DFT results

RPBE ΔSCF on r2SCAN+rVV10 geometries predicts that a surface Ag atom (bonded to 12 Ag; 2.3 Å below the surface's top heavy atom; one of 16 alike) of clean Ag(111) surface has a core-level Ag 3d5/2 binding energy (from the Fermi level, calibrated to one measured line) of 368.37 eV and a core-level Ag 3d5/2 binding-energy shift (relative to the substrate's own line) of 0.06 eV.